HSE06 hybrid DFT gives a neutral Ni vacancy (site 4 of 4) in Ir3PtNi4Si8 [Pm] (32-atom cell) a density of states within about 0.4 eV of the Fermi level of 0.175 states/eV per atom.
MACE-MPA-0 (machine-learned potential) gives the (11-20) surface of AgInSeTe [R3m] (8.9 Å film) a surface energy of 0.12 J/m².
PET-MAD-S 1.6 (machine-learned potential) gives Ti3MoN2 [#12] a lowest optical phonon at the zone centre (negative if imaginary) of 127.5 cm⁻¹.
r²SCAN+D3(BJ) gives Sc2NO (001) [#15] (11.1 Å thick) a surface energy of 1.75 J/m².
HSE06 hybrid DFT predicts that vanadium-site molybdenum (12-fold site) in V5Sb4 [#87] (site fraction 1/15) has a density of states within about 0.4 eV of the Fermi level of 0.452 states/eV per atom.
PET-OMAD-S (machine-learned potential) predicts that an ultrathin sheet of Sn2SSe3 [#8] (1 monolayer) (remark: doubtful: it includes the strain energy of another functional's geometry) has an energy of formation of -0.35 eV per atom.
DFT (PBEsol) predicts that YCoRuGe2 [#119] has a lowest optical phonon at the zone centre (negative if imaginary) of 131.9 cm⁻¹.
HSE12s predicts that Pt substituting for Pd in B2 PdAl [Pm-3m] (1 in 16) has a density of states within about 0.4 eV of the Fermi level of 0.279 states/eV per atom.
HISS predicts that a neutral ruthenium vacancy in NaSr2RuO6 [#14] (40 atoms/cell) (remark: doubtful) has a calculated widest gap near the Fermi level of 1.335 eV, a calculated gap between filled and empty levels of 1.335 eV, a net spin moment of the cell of 4 μB and a largest spin moment on one atom of 0.946 μB.
r2SCAN meta-GGA predicts that a film with its surfaces parallel to the (100) planes of VTaC2 (thickness ≈ 13 Å, W substituted for the outermost V) has a work function of 3.98 eV.
r2SCAN meta-GGA gives Ba3Ti2InO9 [#164] a lattice constant a of 5.768 Å and a lattice constant c of 7.090 Å.
HISS predicts that a film with its surfaces parallel to the (10-10) planes of WCr2 (thickness ≈ 8 Å, V substituted for the outermost Cr) has a work function of 4.57 eV.
MACE-MPA-0 (machine-learned potential) gives Zn2TaNb3N8 [#166] (remark: doubtful: the cell and its end members may not have kept one structure) an energy of mixing from ZnTa2N4 and ZnNb2N4 in the Fd-3m structure of 0.037 meV/atom.
DFT (PBEsol) predicts that Sr2AlGeAs [P21/m] has a shear modulus (Hill average) of 18.45 GPa, a Young's modulus (Hill average) of 46.43 GPa, a Poisson's ratio (Hill average) of 0.258, a longitudinal speed of sound in a polycrystal of 3.733 km/s, a transverse speed of sound in a polycrystal of 2.131 km/s and an elastic Debye temperature of 230.6 K.
r2SCAN meta-GGA gives germanium-site aluminum (10-fold site) in HfTi3Ge2Si6 [#5] (site fraction 1/6) a density of states within about 0.4 eV of the Fermi level of 0.351 states/eV per atom.
r2SCAN meta-GGA predicts that niobium-site silver in Nb4N5 [#87] (site fraction 1/16) has a lattice constant a of 6.946 Å, a lattice constant c of 4.278 Å, a mean distance from the doped site to its 6 nearest neighbours of 2.346 Å and a change in volume per atom of 1.881 %.
DFT (PBEsol) predicts that AuAgIn [I4mm] (remark: doubtful) has a mean Fermi velocity of 11.23 10⁵ m/s.
DFT (PBEsol) predicts that WPd6Zn [#123] has a density of states within about 0.4 eV of the Fermi level of 0.471 states/eV per atom.
r2SCAN meta-GGA gives Mn9SiGe2 [#164] a density of states within about 0.4 eV of the Fermi level of 0.744 states/eV per atom, a spin polarisation near the Fermi level of -32.64 %, a shear modulus (Hill average) of 82.27 GPa, a Young's modulus (Hill average) of 198.7 GPa, a largest spin moment on one atom of 3.208 μB and an energy of mixing from Mn3Ge and Mn3Si in the Pm-3m structure of 4.752 meV/atom.
MACE-MPA-0 (machine-learned potential) predicts that a neutral selenium vacancy in CdZn3S3Se [#156] (32-site supercell, all Δμ = 0 relative to the elemental phases) has a defect formation energy of 1.51 eV.
optB86b-vdW gives a neutral Ge-on-As antisite (8-fold site) in Hf2GeAs3 [P-4m2] (24-atom cell, from the pure elements) (remark: doubtful: it includes the strain energy of another functional's geometry) a defect formation energy of 0.27 eV.
SevenNet-l3i5+D3(BJ) (machine-learned potential) gives Sr2Sc2O5 (001) [#12] (11.1 Å thick) (remark: doubtful: the cells may differ in a second way, such as a distortion that only some of them made, so their differences needn't come from the stated change) a surface energy of 1.26 J/m².
vdW-DF2 gives Ge3Si [P21/m] a calculated gap between filled and empty levels of 0.164 eV.
HSE06 hybrid DFT predicts that a neutral nickel antisite on the platinum site (next to 6 Ni and 6 Pt) in CoPt4Ni3 [#12] (24 atoms/cell) has a density of states within about 0.4 eV of the Fermi level of 0.302 states/eV per atom, a spin polarisation near the Fermi level of -12.21 %, a net spin moment of the cell of 18.4 μB and a largest spin moment on one atom of 2.238 μB.
DFT (PBEsol) gives the (001) surface of Co6Cu [C2/m] (7.3 Å film) a net moment of 1.48 μB per atom.
r2SCAN meta-GGA predicts that marcasite-type NiSe2 (100) (9.7 Å thick) has a work function of 5.16 eV.
r2SCAN meta-GGA predicts that barium-site calcium in Ba2SrS3 [#164] (site fraction 1/18) has a lattice constant a of 4.434 Å, a lattice constant c of 10.89 Å, a mean distance from the doped site to its 6 nearest neighbours of 3.024 Å and a change in volume per atom of -1.083 %.
N12 predicts that K6Pt3Ge2C16N18 [#1] (distant dopant pair) (remark: doubtful: it includes the strain energy of another functional's geometry) has an interaction energy of the pair (negative for attraction) of -0.720 eV.
HSE06 hybrid DFT gives the (001) surface of CrAl2 [I41/amd] (5.8 Å film) a density of states within about 0.2 eV of the Fermi level of 0.403 states/eV per atom, a spin polarisation near the Fermi level of -7.34 % and a largest spin moment on one atom of 3.833 μB.
r2SCAN meta-GGA gives a neutral Pd vacancy (4-fold site) in SrPd2GaSi [P4/nmm] (40-atom cell) a mean outward shift of the defect site's first shell of neighbours of -0.015 Å and a largest shift of a host atom of 0.076 Å.
r2SCAN meta-GGA gives W substituting for Mn in a sheet of MgMn2O8 (1 in 6) (remark: doubtful: the run may have ended in a false, metastable or unconverged electronic or spin state) a work function of 8.73 eV.
DFT-LDA gives the (010) surface of CdSnZnO3 [P21/m] (8.8 Å film) (remark: doubtful: it includes the strain energy of another functional's geometry) a surface energy of 0.90 J/m².